First-principles data

formula  case  functional  remark  average bond length for the stretching mode [Å]  bond-projected interatomic force constant in Cartesian coordinates [eV/Å²]
α-cristobalite SiO2(101) with 4.9 single silanols per nm²  band of the antisymmetric C-H stretch of CH3 bonded to N (the 2nd highest in wavenumber of 3 such; 3 modes per cell) at the reacting site after the step Hf-O-H* + SiH(NMe2)3 → Hf-O-SiH(NMe2)2* + HNMe2 (earlier: HfCl4 binds at O-H and loses Cl as HCl, then H2O replaces the grafted group's Cl with OH, releasing HCl (three times)), 1.6 nm² cell  r2SCAN+rVV10  the product may have lower forms  1.096  29.1